First-principles data

Q: What does HSE06 give for orthorhombic ZnInVO4F2 (Pna2_1, #33)?
A: The formation energy is -2.23 eV per atom.

Task: estimate the PBEsol result for tetragonal Zr2Ir2GeTe (P-4m2, #115).
Answer: volume 19.9 Å³ per atom